Calculated properties

When Au_Rh in RhMoNbTa [F-43m] (1/8 substitution) is calculated with DFT (LDA), the DOS within ~0.4 eV of EF is 0.915 states/eV per atom.

When N substituting for C in Ge2C [I-4m2] (25% N) is calculated with vdW-DF3-opt1, the DOS within ~0.4 eV of EF is 0.181 states/eV per atom.

When Sn4Sb3Te [Cmmm] is calculated with DFT-PBEsol, the DOS within ~0.4 eV of EF is 0.476 states/eV per atom.

We ran TM on In3Sn2Mg19 [P1] (small pair separation) and found that its DOS within ~0.4 eV of EF is 0.430 states/eV per atom.

We ran DFT-PBEsol on Au substituting for Pd (next to 3 Ca and 6 In) in CaPdIn [P31m] (1 in 9) and found that its DOS within ~0.4 eV of EF is 0.494 states/eV per atom.

We ran rVV10 on Ag_Mg (12-fold site) in RhMg2 [P-62m] (1/18 substitution) and found that its DOS within ~0.4 eV of EF is 0.376 states/eV per atom.

We ran DFT-PBEsol on Hg substituting for Al (site 4 of 4) in Ag3Al4 [R3m] (1 in 16) and found that its DOS within ~0.4 eV of EF is 0.276 states/eV per atom.

When v_Pt^0 in Pt2Co7Fe5 [C2/m] (28 atoms per supercell) is calculated with DFT-PBEsol (remark: doubtful: it relaxed to a cell whose proportions differ from the given one's by over 8%), the DOS within ~0.4 eV of EF is 0.868 states/eV per atom, the spin polarization near EF is -49.86 %, the cell spin magnetic moment is 51.49 Bohr magnetons and the largest atomic spin magnetic moment is 2.845 Bohr magnetons.

We ran DFT-r2SCAN on v_Sc^0 in SnScMg2 [P4/mmm] (32 atoms per supercell) and found that its DOS within ~0.4 eV of EF is 0.348 states/eV per atom.

When Sb_Ta in Ta4N5 [I4/m] (with 6.25% antimony) is calculated with DFT (LDA), the DOS within ~0.4 eV of EF is 0.207 states/eV per atom.

When a neutral Ge vacancy (next to 4 Ge, 2 Ta and 2 Ti) in TiTaCu2Ge4 [P4mm] (32-atom cell) is calculated with DFT-PBEsol, the DOS within ~0.4 eV of EF is 0.367 states/eV per atom.

We ran DFT-r2SCAN on LaRhSb2 [C2/m] and found that its DOS within ~0.4 eV of EF is 0.709 states/eV per atom.

We ran DFT-HSE06 on a neutral Ba interstitial in Ba2Sr6Au [Fm-3m] (36-atom cell) and found that its DOS within ~0.4 eV of EF is 0.986 states/eV per atom.

When Cu_Sc^0 (12-fold site) in Cu2Sc2Si3 [P21/m] (28 atoms per supercell) is calculated with DFT-PBEsol, the DOS within ~0.4 eV of EF is 0.263 states/eV per atom.

We ran OFR2 on v_Te^0 (site 4 of 4) in PtZrSe2Te2 [P3m1] (36 atoms per supercell) (remark: doubtful) and found that its DOS within ~0.4 eV of EF is 0.322 states/eV per atom.

We ran rVV10 on Ga_Pt^0 in Ga3PdPt2Mg3 [P31m] (27 atoms per supercell) and found that its DOS within ~0.4 eV of EF is 0.348 states/eV per atom.

When Au_Pd^0 in Au4Pd4Ba3 [I-42m] (33 atoms per supercell) is calculated with DFT-PBEsol (remark: doubtful: the average over energy may be far from the value at the Fermi level itself, and can even change the other way), the DOS within ~0.4 eV of EF is 0.234 states/eV per atom.

When v_Ru^0 (5-fold site) in Ru2LaSb2 [P4/nmm] (30 atoms per supercell) is calculated with optB88-vdW, the DOS within ~0.4 eV of EF is 0.643 states/eV per atom.

We ran DFT-HSE06 on fluorite-type Sn2Pt and found that its DOS within ~0.4 eV of EF is 0.279 states/eV per atom.

When Fe_Mn in Ga2ZnMn [P4/mmm] (1/8 substitution) is calculated with DFT-r2SCAN, the DOS within ~0.4 eV of EF is 0.262 states/eV per atom, the spin polarization near EF is 10.32 %, the cell spin magnetic moment is 0.385 Bohr magnetons and the largest atomic spin magnetic moment is 3.376 Bohr magnetons.

We ran DFT-HSE06 on a neutral Ga vacancy (site 2 of 3) in Mg2AgGa8 [P4/mmm] (33-atom cell) and found that its DOS within ~0.4 eV of EF is 0.318 states/eV per atom.

We ran DFT-HSE06 on v_Pb^0 (site 2 of 2) in Pb3Fe2TaO9 [P-3m1] (30 atoms per supercell) and found that its DOS within ~0.4 eV of EF is 0.028 states/eV per atom, its spin polarization near EF is 35.71 %, its cell spin magnetic moment is 16 Bohr magnetons and its largest atomic spin magnetic moment is 4.047 Bohr magnetons.

We ran r2SCAN+D3(BJ)-ATM on Cl_S (site 2 of 2) in GaY4AsS2 [P2/m] (1/8 substitution) and found that its DOS within ~0.4 eV of EF is 0.276 states/eV per atom.

We ran DFT-r2SCAN on Zn3CuSr [C2/c] and found that its DOS within ~0.4 eV of EF is 0.488 states/eV per atom.